At the DFT-r2SCAN level, Sn6Mn6Sc in No. 191 shows a shear modulus of 50 GPa and a Young's modulus of 119 GPa.
According to DFT-r2SCAN, W4ZrHf in No. 216 has a volume of 18 Å³ per atom.
At the r2SCAN+rVV10 level, BaSbF5 in No. 57 shows a density of 4.95 g/cm³, an energy above competing phases of -67 meV/atom and a cohesive energy of 4.66 eV/atom.
At the DFT-HSE06 level, GaScN2 in No. 26 shows a lattice thermal conductivity along a at 300 K by the Boltzmann equation in HSE06 of 50.46 W/(m K), a lattice thermal conductivity along b at 300 K by the Boltzmann equation in HSE06 of 37.00 W/(m K), a lattice thermal conductivity along c at 300 K by the Boltzmann equation in HSE06 of 50.03 W/(m K), a free path beyond which half of the heat is carried at 300 K by the Boltzmann equation in HSE06 of 108.7 nm, a mean lattice thermal conductivity with one isotope of each element at 300 K by the Boltzmann equation in HSE06 of 46.86 W/(m K) and a share of the heat-carrying phonons' scattering that is by four-phonon collisions at 300 K by the Boltzmann equation in HSE06 of 3.0 %.